Crystal & Symmetry & Case & Method & Remark & Result \\
\hline
Ru(0001), with a full layer of H in fcc hollows & - & Al atom (in C4H10AlO; bonded to O and C, and to 2 Ru of the surface) of reacted AlMe2(OiPr) (split into C4H10AlO (on Ru) and CH4 (with H from the slab, with no bond to the surface)), coverage 0.99 per nm² & PBEsol ΔSCF on r2SCAN+rVV10 geometries & its lab check passed, but had no case like this; its calibration, in a metal, may not carry over; other products may be lower & core-level Al 2p3/2 binding energy (from the Fermi level, calibrated to one measured line) 72.52 eV \\
(0001) face of beta-Si3N4 carrying 6.0 OH and 6.0 NH groups per square nanometer & - & etch step (*N)SiF3 + HF(g) → *NH + SiF4(g) (HF breaking the last Si-N back bond; once the site has reacted with 2 HF), computational cell spanning 1.50 nm² in the surface plane & HSE06-D3(BJ)//r2SCAN+rVV10 & not checked against measurements; the reference surface relaxed to a lower form; the surface is metastable, as it has a lower form & adsorption energy before reaction (negative if bound) -0.61 eV; reaction energy (from the separated reactants to the separated products) -0.67 eV; reaction energy (from the separated reactants to the adsorbed products, before desorption) -0.94 eV; desorption energy of the gaseous product 0.26 eV \\
near-interface O vacancy with 2 N substituted for 2 O beside it, for amorphous HfO2 on amorphous In3GaZn2O8 & - & 0.5 Å into the a-In3GaZn2O8 from interface 1 & HISS & one site in one model; the glass itself may hold the carrier; the defect moves or rebonds away from this site; includes a wider rearrangement of the stack; the same calculation in HSE06 missed its lab check & transition level above valence band of amorphous In3GaZn2O8 (+3/0) 2.57 eV \\
reaction TaCp(CO)2* → Ta(CO)2* + (Cp)* on Si-terminated TaSi2(10-12) & - & - & RPBE//rev-vdW-DF2 & this method puts whole depositions too far uphill; the surface itself rearranges & reaction energy (each species adsorbed separately) 0.71 eV \\
amorphous phase of In-Ga-Zn-O with 2:1:1 cation stoichiometry & - & O atom (bonded to 2 In and 1 Ga; 3.49 Å from the defect) at an O vacancy holding one H (charge -1; as H on metal; the missing O was bonded to 2 In and 2 Zn; nearest metals Zn at 1.5 Å, Zn at 2.1 Å, In at 2.5 Å, In at 2.5 Å and In at 2.9 Å) & LAK on r2SCAN geometries & such values missed their lab check; a learned potential made the glass; it may ionize in a larger cell; metals trap two of the electrons, and in HSE06 such forms are almost never as stable as charge +1; includes a lasting rearrangement of the glass & quadrupole coupling C_Q of ¹⁷O 4.49 MHz \\
ferroelectric Pca2_1 Hf0.5Zr0.5O2(001) film sandwiched between Mo(110) electrodes under short-circuit conditions & - & 8 cation planes thick, ordered alloy, bcc Mo strained to fit the film, abrupt single-domain model, polarization counted from cubic fluorite, with 1/2 O removed and 1/2 N added for each outermost cation at its top interface, polarized away from the top interface, planes counted from the interface that the polarization points away from & r2SCAN+rVV10 & not checked against measurements & mean cation Bader charge in cation plane 1 2.43 e; mean cation Bader charge in cation plane 2 2.67 e; mean cation Bader charge in cation plane 3 2.67 e; mean cation Bader charge in cation plane 4 2.67 e; mean cation Bader charge in cation plane 5 2.67 e; mean cation Bader charge in cation plane 6 2.67 e \\
gaseous MnF2⁻ & - & quintet, anion of: manganese difluoride & ωB97X-D3(BJ) & - & Mn-F distance (center to ligand) 1.848 Å; F-Mn-F angle 180 degrees \\
second intermediate in the aqueous cleavage of the Si-N bond of Si(OH)3-NHSi(CH3)3 (a cluster model of SiCN) by F⁻ & - & 3 further explicit waters, etchant at 1 mol/L, associative path; at this point: adduct & ωB97M-V/SMD//B3LYP-D4 & - & Si-N Wiberg bond order (bond to the leaving group) 0.41; intrinsic atomic orbital charge on the central Si 1.89 e; intrinsic atomic orbital charge on the leaving N -0.92 e; Si-F Wiberg bond order (new bond) 0.50 \\
pair of neutral Mo and Pb atoms in vacuum & - & vs. E_cm, classical scattering on the repulsive part of V(r), lowest state found & scalar-relativistic CCSD(T) & not checked against measurements & momentum-transfer cross section (at 100 eV) 5.78 Å²; momentum-transfer cross section (at 300 eV) 3.67 Å²; momentum-transfer cross section (at 1000 eV) 2.10 Å²; momentum-transfer cross section (at 3000 eV) 1.17 Å² \\
gas-phase reaction GaCl2(NHMe) → GaHCl2 + HN=CH2 & - & - & ωB97M-V//PBE0-D3(BJ) & not checked against measurements & reaction enthalpy at 298 K 139.9 kJ/mol; Gibbs energy of reaction at 298 K and 1 bar 94 kJ/mol; Gibbs energy of reaction at 500 K and 1 bar 62 kJ/mol; Gibbs energy of reaction at 700 K and 1 bar 31 kJ/mol \\
loss of a C atom from CNH* to the Co/Si-terminated CoSi2(110) surface, leaving NH* + C* & - & - & harmonic transition-state theory on r2SCAN+rVV10//rev-vdW-DF2 & the same calculation in rev-vdW-DF2 missed its lab check on barriers & log10 of the forward rate constant in s⁻¹ (200 °C) -0.2; log10 of the forward rate constant in s⁻¹ (300 °C) 1.7; log10 of the forward rate constant in s⁻¹ (400 °C) 3.0; log10 of the backward rate constant in s⁻¹ (300 °C, per site at unit coverages) -3.0 \\
gas-phase reaction Ba(Me-amd)2 + H2O → Ba(OH)(Me-amd) + HMe-amd & - & Me-amd: N,N'-dimethylacetamidinato & transition-state theory on PBE0-D3(BJ) & not checked against measurements; the saddle lies below the separated products; the reactants first form a complex; the barrier from the reactants' complex may be much higher; at the collision or kT/h limit & log10 of the rate per molecule in s⁻¹ under 100 Pa of the co-reactant (200 °C) 7.0 \\
MgO & Fm-3m & interstitial Cr & r2SCAN meta-GGA & - & distance from the Cr atom to its nearest neighbour, O (charge +3) 1.90 Å; distance from the Cr atom to its nearest neighbour, O (charge +2) 1.91 Å; distance from the Cr atom to its nearest neighbour, O (charge +1) 1.91 Å; distance from the Cr atom to its nearest neighbour, O (charge 0) 1.88 Å \\
Si(001)-(2×1):H surface (termination intact outside the sites involved) & - & band of the twist of SiH2 bonded to C and Ge (mixed with the rock of CH3 bonded to Si; one mode per cell) at the reacting site after the step SiH3CH3(g) → SiH2CH3* + H* (at the two atoms of one dimer (bare Ge and bare Ge)), cell covering 2.4 square nanometres & DFT (PBEsol) & not checked against measurements; the product may have lower forms & infrared intensity (per cell, field normal to the surface) 0.0 km/mol \\
O solute at the Σ5(210)[001] STGB in fcc Ir & - & one impurity atom per 0.83 nm² & RPBE & only its sign in r2SCAN was checked against measurements; a lower, rearranged form isn't counted; the fracture surfaces are metastable & Rice-Wang change in the work of separation per solute atom (negative if embrittling) (solute at its most stable site on either fracture surface) -2.85 eV \\
amorphous Ta2O5 with 4.7 OH per nm² & - & reaction MoCl5 → MoCl4* + Cl* at a full inhibitor layer of aniline (bound by aniline + OH* → C6H6N* + H2O; 3.9 per nm²), 1.27 nm² cell & HSE06-D3(BJ)//r2SCAN+rVV10 & not checked against measurements; one patch of a glass that a learned potential made; other bonds change too; the slab has a lower form & reaction energy (from the separated reactants to the adsorbed products) 0.12 eV \\
CH3CH2O adsorbed on Rh(111) precovered with 9.9 CO per nm² & - & 1.01 nm² cell & r2SCAN+rVV10//rev-vdW-DF2 & the same calculation in rev-vdW-DF2 missed its lab check on clean surfaces; the slab's lower magnetic state isn't used & formation energy (against CH4(g), H2O(g) and H2(g)) 1.62 eV; change in adsorption energy from the clean surface (positive if weaker) 0.44 eV \\
gas-phase dissociative electron attachment e⁻ + InCl2(OtBu) → InCl(OtBu) + Cl⁻ & - & - & PBE0-D3(BJ)//ωB97X-D3(BJ) & not checked against measurements & thermochemical threshold energy at 0 K 0.13 eV \\
surface decomposition of CO2* to CO* + O* on the Al termination of Al3Ti(110) & - & - & r2SCAN+rVV10//rev-vdW-DF2 & the same calculation in rev-vdW-DF2 missed its lab check & activation barrier from the adsorbed reactant 0.12 eV; energy of the transition state relative to the gas-phase reactant -0.74 eV \\
w-indium(III) nitride & - & Sb_In, each chemical potential set to the energy per atom of the pure element & rev-vdW-DF2 with HSE06 band edges & an unsure finite-size correction; not checked against measurements & formation energy with Fermi level in mid gap -0.94 eV; most stable charge with Fermi level in mid gap 2 e \\
the reaction C2* → 2 C* on Si-terminated C54-TiSi2(111) & - & - & RPBE//rev-vdW-DF2 & - & activation barrier from the adsorbed reactant 1.07 eV \\
gaseous SiPhCl3 & - & name: trichloro(phenyl)silane & ωB97M-V//ωB97X-D3(BJ) & - & change in the cation's energy on relaxing from the neutral's geometry -0.24 eV \\
clean TiN(100) & - & reaction Mo(NtBu)2(NMe2)2 → Mo(NtBu)2(NMe2)* + NMe2* (Mo(NtBu)2(NMe2)2 = bis(tert-butylimido)bis(dimethylamido)molybdenum) at a full inhibitor layer of pyridine (bound by pyridine → C5H4N* + ½ H2; 4.5 per nm²), less one molecule per cell,, cell footprint 1.78 nm² & rev-vdW-DF2//r2SCAN+rVV10 & not checked against measurements; a product has no bond to the surface, and might desorb & reaction energy (from the separated reactants to the adsorbed products) 0.70 eV \\
the gas-phase dissociation TiF3(NH2) → TiF3 + NH2 & - & - & r2SCAN-D4//ωB97X-D3(BJ) & not checked against measurements & bond dissociation energy at 0 K 3.66 eV \\
amorphous InGaZnO4 (cooled at 270 K/ps) & - & Zn atom (bonded to 4 O; 3.35 Å from the defect) at an O vacancy holding two H (charge 0; as two H on metals; the missing O was bonded to 2 In and 2 Zn; nearest metals Zn at 1.8 Å, Zn at 2.0 Å, In at 2.2 Å, Ga at 3.4 Å and Ga at 3.5 Å) & r2SCAN meta-GGA & not checked against measurements; a learned potential made the glass; includes a lasting rearrangement of the glass; with the core hole its sign may differ & initial-state Zn 1s binding-energy shift (relative to its element's mean in the defect-free film) 0.39 eV; initial-state Zn 1s binding-energy shift (relative to the same atom without the defect) -0.09 eV \\
gaseous GaMe(OMe)⁻ & - & singlet, anion of: methoxo(methyl)gallium & ωB97X-D3(BJ) & - & zero-point energy 2.026 eV \\
corundum (aluminum oxide) & - & Mg_Al, charge +1, spin 1, about C1 symmetry, nucleus: O with 3 Al at 1.84 to 1.92 Å and 1 Mg at 1.96 Å, 4.25 Å from the atom with the most spin & r2SCAN on HSE06 geometries & the sign means little, as η is near 1 & quadrupole coupling eQVzz/h of ¹⁷O 1.69 MHz \\
amorphous phase of In-Ga-Zn-O with 2:1:3 cation stoichiometry & - & Zn atom (bonded to 4 O; 2.40 Å from the defect) at interstitial H (charge -1; as a hydroxyl; nearest metals Zn at 2.4 Å, Zn at 2.5 Å, In at 2.6 Å, In at 2.6 Å and In at 2.7 Å) & r2SCAN meta-GGA & such values missed their lab check; a learned potential made the glass; metals trap two of the electrons, and in HSE06 such forms are almost never as stable as charge +1; includes a lasting rearrangement of the glass & quadrupole coupling C_Q of ⁶⁷Zn 19.5 MHz; field-gradient asymmetry η 0.08 \\
the aqueous equilibrium [RuF5(H2O)]²⁻ ⇌ [RuF5(OH)]³⁻ + H⁺ & - & - & r2SCAN-D4/SMD//B3LYP-D4 with no outer waters and a literature proton hydration energy & the same calculation in ωB97M-V/SMD missed its lab check; the method's mean absolute error on like measurements is 4.0 log units & pKa at 25 °C 14.8 \\
gaseous MoCl4I & - & name: tetrachloroiodomolybdenum & ωB97M-V//ωB97X-D3(BJ) & - & change in the anion's energy on relaxing from the neutral's geometry -0.44 eV \\
gas-phase reaction Hf(MeCp)2(CH3)2 + Si(NH2)4 → Hf(MeCp)2(CH3)(NH2) + Si(CH3)(NH2)3 & - & second reactant: a molecular model of an amino group; surface modeled: silicon nitride & ωB97X-D3(BJ) & - & Si-N distance (reacting bond in the second reactant) 1.72 Å; Si-N Mayer bond order (reacting bond in the second reactant) 1.18; Hirshfeld charge on the Si in the second reactant 0.46 e \\
beta-gallium(III) oxide & - & Pb_Ga, most stable geometry for each charge state & HSE06 hybrid DFT & not checked against measurements & transition level above valence band (+1/-1) 3.37 eV; pressure coefficient of the transition level's height above the valence band (+1/-1) 29 meV/GPa; pressure coefficient of the transition level's depth below the conduction band (+1/-1) 17 meV/GPa \\